Calculated properties

[DD-PBE0 on HSE06 geometries] B1 magnesium oxide, point defect S_O, charge +1, spin 1/2, about D2h symmetry, nucleus: Mg with 6 O at 2.10 to 2.11 Å, 3.63 Å from the atom with the most spin, mean of 4 alike: quadrupole coupling eQVzz/h of ²⁵Mg = -0.39 MHz, net spin on the atom (in its Voronoi cell) = -0.002 electrons